{"compound": "Li₃LaCSe", "space_group": "Cm", "system": "As(Se) defect, site fraction 1/4", "method": "PBEsol", "remark": "doubtful", "net spin moment of the cell [μB]": 0.146, "largest spin moment on one atom [μB]": 0.048}